Simulation summary

## FeGa (#166)
DFT (r2SCAN) results
calculated density: 7.85 g/cm^3
energy relative to the most stable decomposition products: 12 meV/atom
energy of cohesion: 3.86 eV per atom
electronic density of states at the Fermi level N(E$_F$): 0.48 per eV per atom

## Lu$_5$Ni$_2$Bi (#140)
DFT (r2SCAN) results
calculated density: 10.75 g/cm^3
energy relative to the most stable decomposition products: 9 meV/atom
energy of cohesion: 4.60 eV per atom
electronic density of states at the Fermi level N(E$_F$): 0.93 per eV per atom

## L12 TiPt$_3$
DFT (r2SCAN) results
calculated density: 17.33 g/cm^3
energy relative to the most stable decomposition products: 5 meV/atom
electronic density of states at the Fermi level N(E$_F$): 0.24 per eV per atom

## HgBiAs (C2/m)
r²SCAN+rVV10 results
calculated density: 10.15 g/cm^3
energy relative to the most stable decomposition products: 54 meV/atom
energy of cohesion: 2.09 eV per atom
electronic density of states at the Fermi level N(E$_F$): 0.13 per eV per atom